DFT results

## Hf1 Se1 Ta1 (#129)
DFT-r2SCAN results
volumetric mass density: 11.83 g/cm³
energy relative to competing phases: 34 meV atom⁻¹
cohesive energy per atom: 6.49 eV atom⁻¹
D(EF): 0.67 per eV per atom

## Y16TaMo15O48 (P-1)
DFT-HSE06 results
volumetric mass density: 6.54 g/cm³

## CrB-type SrGe (Cmcm)
r2SCAN+rVV10 results
volumetric mass density: 4.69 g/cm³
energy relative to competing phases: -48 meV atom⁻¹
cohesive energy per atom: 3.74 eV atom⁻¹
D(EF): 0.27 per eV per atom

## Zr3Pt3Sb4 (I-43d)
r2SCAN+rVV10 results
volumetric mass density: 10.72 g/cm³
energy relative to competing phases: 37 meV atom⁻¹
cohesive energy per atom: 5.66 eV atom⁻¹

## defect chalcopyrite HgGa2Se4
optB86b-vdW results
volumetric mass density: 6.00 g/cm³
energy relative to competing phases: -24 meV atom⁻¹
experiment: density 6.1 g/cm³ (tetragonal)

## Ba8 O32 Sr23 Ti1 (#47)
PBE0 results
volumetric mass density: 5.29 g/cm³
energy relative to competing phases: 90 meV atom⁻¹

## Al24 Sr1 Ti7 (#123)
DFT-r2SCAN results
volumetric mass density: 3.39 g/cm³
energy relative to competing phases: 103 meV atom⁻¹
cohesive energy per atom: 4.09 eV atom⁻¹
D(EF): 0.44 per eV per atom

## Te2 Zr1 (#164)
vdW-DF-cx results
volumetric mass density: 6.65 g/cm³
energy relative to competing phases: -44 meV atom⁻¹
D(EF): 0.35 per eV per atom
experiment: density 6.38 g/cm³